O-vacancy defect in a-In-Ga-Zn-O of metal composition In:Ga:Zn = 10:1:1 (atomic), 177-atom sample no. 3, Fermi level at the conduction band minimum, against ½O2 / HSE06 (remark: a learned potential made the glass; not checked against measurements; corrected for the glass's own relaxation) / formation energy of the most stable site plus percolation barrier for migration, charge +2: 2.18 eV
H at an interstitial site in a-InGaZnO4, 168-atom sample no. 4, Fermi level at the conduction band minimum, against ½H2 / HISS (remark: a learned potential made the glass; the activation energy is too high, to judge by measurements) / formation energy of the most stable site plus percolation barrier for migration, charge +1: 0.80 eV
interstitial H in amorphous In-Ga-Zn oxide (In:Ga:Zn = 1:4:1), 174-atom sample no. 6, Fermi level at the conduction band minimum, against ½H2 / r2SCAN (remark: a learned potential made the glass; the activation energy is too high, to judge by measurements) / formation energy of the most stable site plus percolation barrier for migration, charge +1: 0.54 eV
oxygen vacancy in amorphous gallium–zinc oxide (Ga:Zn atomic ratio 1:1), 162-atom sample no. 4, Fermi level at the conduction band minimum, against ½O2 / HSE06 (remark: a learned potential made the glass; not checked against measurements; corrected for the glass's own relaxation) / formation energy of the most stable site plus percolation barrier for migration, charge +2: 4.98 eV
H_i defect in amorphous In-Ga-Zn oxide, cation ratio In:Ga:Zn = 1:1:2, 162-atom sample no. 7, Fermi level at the conduction band minimum, against ½H2 / HSE06 (relaxed in HSE06) (remark: a learned potential made the glass; the activation energy is too high, to judge by measurements; corrected for the glass's own relaxation) / formation energy of the most stable site plus percolation barrier for migration, charge +1: 0.37 eV
interstitial H in amorphous In-Zn oxide (In:Zn = 1:3), 153-atom sample no. 7, Fermi level at the conduction band minimum, against ½H2 / DD-PBE0 (remark: a learned potential made the glass; the activation energy is too high, to judge by measurements) / formation energy of the most stable site plus percolation barrier for migration, charge +1: 0.26 eV
oxygen vacancy in amorphous gallium–zinc oxide (Ga:Zn atomic ratio 2:1), 168-atom sample no. 4, Fermi level at the conduction band minimum, against ½O2 / HSE06 (relaxed in HSE06) (remark: a learned potential made the glass; not checked against measurements) / formation energy of the most stable site plus percolation barrier for migration, charge +2: 5.03 eV
O-vacancy defect in a-In-Ga-Zn-O of metal composition In:Ga:Zn = 4:1:1 (atomic), 174-atom sample no. 1, Fermi level at the conduction band minimum, against ½O2 / r2SCAN (remark: a learned potential made the glass; not checked against measurements) / formation energy of the most stable site plus percolation barrier for migration, charge +2: 2.56 eV